Computed values

Task: estimate the r2SCAN+rVV10 result for a neutral N-on-C antisite in Nb3CN2 (R32) (48-atom cell, from the pure elements).
Answer: formation energy E_f -1.5 eV

Q: What does r2SCAN meta-GGA give for a neutral silicon vacancy (next to 1 Ge and 3 Sn) in SnGeSi3 (C2/m) (30-atom supercell, elemental reference states) (remark: doubtful: it includes the strain energy of another functional's geometry)?
A: The formation energy E_f is 1.3 eV.

Q: What does HSE06 hybrid DFT give for a neutral sodium-on-mercury antisite in CsNaHgTe2 (I-4m2) (45-atom supercell, elemental reference states) (remark: doubtful: it includes the strain energy of another functional's geometry)?
A: The formation energy E_f is -0.1 eV.

Task: estimate the GGA-PBEsol result for a neutral germanium vacancy (3-fold site) in Sr2Au2Ge3 (P2_1/m) (28-atom supercell, elemental reference states).
Answer: formation energy E_f 1.1 eV

Q: What does r2SCAN meta-GGA give for a neutral selenium vacancy (site 7 of 8) in Nb2WMoSe8 (P3m1) (36-atom supercell, elemental reference states) (remark: doubtful: it includes the strain energy of another functional's geometry)?
A: The formation energy E_f is 2.3 eV.

Q: What does PET-MAD-S 1.6 (machine-learned potential) give for a neutral titanium vacancy (site 1 of 2) in Ti4AlC2S (P-6m2) (32-atom supercell, elemental reference states)?
A: The formation energy E_f is 4.3 eV.

Q: What does r2SCAN meta-GGA give for a neutral silver vacancy in BaAg2BSe4 (I-42m) (32-atom supercell, elemental reference states)?
A: The formation energy E_f is 0.8 eV.

Task: estimate the r2SCAN+D3(BJ) result for a neutral In-on-Sc antisite (site 2 of 2) in Sc2InAl2N5 (Imm2) (50-atom cell, from the pure elements).
Answer: formation energy E_f 5.0 eV

Task: estimate the SOGGA result for a neutral Mn interstitial in Mn2Cl2BrI (Cm) (24-atom cell, from the pure elements) (remark: doubtful: it includes the strain energy of another functional's geometry).
Answer: formation energy E_f 2.8 eV

Task: estimate the r2SCAN meta-GGA result for a neutral oxygen vacancy (next to 2 Ni and 1 U) in beta-UNiO4 (24-atom supercell, elemental reference states) (remark: doubtful).
Answer: formation energy E_f 3.2 eV

Task: estimate the r2SCAN+rVV10 result for a neutral sulfur vacancy (next to 1 Al, 2 Cr and 1 Mn) in Mn2Cr3AlS8 (R-3m) (28-atom supercell, elemental reference states) (remark: doubtful: it includes the strain energy of another functional's geometry).
Answer: formation energy E_f 4.1 eV

Q: What does HSE06 hybrid DFT give for a neutral calcium-on-indium antisite in CaIn3 (P6_3/mmc) (24-atom simulation cell, Ca-rich chemical potentials) (remark: doubtful: it includes the strain energy of another functional's geometry)?
A: The formation energy E_f is -0.5 eV.

Task: estimate the HSE06 hybrid DFT result for neutral interstitial hydrogen in CaAg2IrF8 (P2/m) (36-atom supercell, elemental reference states) (remark: doubtful: it includes the strain energy of another functional's geometry).
Answer: formation energy E_f 1.4 eV

Task: estimate the MACE-MPA-0 (machine-learned potential) result for a neutral oxygen vacancy in PbNbO3 (Pm-3m) (40-atom supercell, elemental reference states).
Answer: formation energy E_f 3.8 eV

Q: What does r2SCAN+SOC give for a neutral titanium vacancy in Zr2TiMoC4 (C2/m) (32-atom supercell, elemental reference states) (remark: doubtful: it includes the strain energy of another functional's geometry)?
A: The formation energy E_f is 6.9 eV.

Task: estimate the PET-OMat-S+D3(BJ) (machine-learned potential) result for a neutral Cd vacancy in CdRhF6 (R-3) (32-atom cell, from the pure elements).
Answer: formation energy E_f 4.8 eV